DFT results

LDA run on Hg4Zn2SeS2Te3 (Pm) (remark: doubtful: it includes the strain energy of another functional's geometry) finished: energy relative to the composition-weighted average of Hg4Zn2Se3Te3 and Hg4Zn2S3Te3 in their Pm forms = -0.536 meV per atom